{"formula": "Li₃BC₂", "sg": "#12", "xc": "r2SCAN", "magnetic moment [Bohr magnetons per atom]": 0.00}
{"formula": "Sc₂Mg₃Ni₂Cu₃Sb₅", "sg": "#44", "xc": "r2SCAN", "magnetic moment [Bohr magnetons per atom]": 0.00}
{"formula": "Na3Ga2V3O12", "sg": "C2/c", "xc": "r²SCAN+U", "magnetic moment [Bohr magnetons per atom]": 0.00}
{"formula": "GaS", "sg": "#12", "xc": "HSE06+D3", "magnetic moment [Bohr magnetons per atom]": 0.00}
{"formula": "Mg₆P₃N", "sg": "#206", "xc": "r2SCAN", "magnetic moment [Bohr magnetons per atom]": 0.00}
{"formula": "Ni₃Rh₈", "sg": "#12", "xc": "r2SCAN", "magnetic moment [Bohr magnetons per atom]": 0.00}
{"formula": "Ca₃MgTa₂N₆", "sg": "#12", "xc": "HSEsol", "magnetic moment [Bohr magnetons per atom]": 0.00}
{"formula": "Rb₃Ba₄AgHf₄Nb₄O₂₄", "sg": "#215", "xc": "r2SCAN", "magnetic moment [Bohr magnetons per atom]": 0.00}
{"formula": "HgZn₄Si₅As₁₀", "sg": "#5", "xc": "r²SCANh", "magnetic moment [Bohr magnetons per atom]": 0.00}
{"formula": "Gd2CuO4", "sg": "I4/mmm", "xc": "r²SCAN+U", "magnetic moment [Bohr magnetons per atom]": 0.00}
{"formula": "Na₃AgGeTe₄", "sg": "#218", "xc": "r²SCAN+rVV10", "magnetic moment [Bohr magnetons per atom]": 0.00}
{"formula": "Mg₂MnAu₃Sb₃", "sg": "#44", "xc": "r2SCAN", "magnetic moment [Bohr magnetons per atom]": 0.00}
{"formula": "Ga₂Se₅", "sg": "#87", "xc": "HSEsol", "magnetic moment [Bohr magnetons per atom]": 0.00}
{"formula": "Nd₂BiO", "sg": "#129", "xc": "r2SCAN", "remark": "4f moments left out", "magnetic moment [Bohr magnetons per atom]": 0.00}
{"formula": "MgCd₅As₄", "sg": "#73", "xc": "r²SCAN+rVV10", "magnetic moment [Bohr magnetons per atom]": 0.00}
{"formula": "PdHfO₄", "sg": "#74", "xc": "r2SCAN", "magnetic moment [Bohr magnetons per atom]": 0.00}
{"formula": "LaAsS₃", "sg": "#33", "xc": "r²SCANh", "magnetic moment [Bohr magnetons per atom]": 0.00}
{"formula": "CaBi", "sg": "#194", "xc": "rev-vdW-DF2", "magnetic moment [Bohr magnetons per atom]": 0.00}
{"formula": "ScIn₃Ga₆O₁₂N₂", "sg": "#156", "xc": "r2SCAN", "magnetic moment [Bohr magnetons per atom]": 0.00}
{"formula": "BeAl₃", "sg": "#221", "xc": "PBEsol", "magnetic moment [Bohr magnetons per atom]": 0.00}
{"formula": "Ta₄CN", "sg": "#164", "xc": "r2SCAN", "magnetic moment [Bohr magnetons per atom]": 0.00}
{"formula": "InS", "sg": "#61", "xc": "r2SCAN", "magnetic moment [Bohr magnetons per atom]": 0.00}
{"formula": "Zn₄As₂Br₃", "sg": "#205", "xc": "r2SCAN", "magnetic moment [Bohr magnetons per atom]": 0.00}
{"formula": "Sr₃W₂O₇", "sg": "#139", "xc": "r2SCAN", "magnetic moment [Bohr magnetons per atom]": 0.00}